Calculated properties

LAK + defect scattering theory gives O substituting for W in an off-center position in pentatungsten trisilicide (I4/mcm) (W at the 16k position) (remark: not checked against measurements; spin-orbit coupling would change it) an isotropic average of the dilute-limit defect resistivity per at.% of 54.1 μΩ cm per at.%.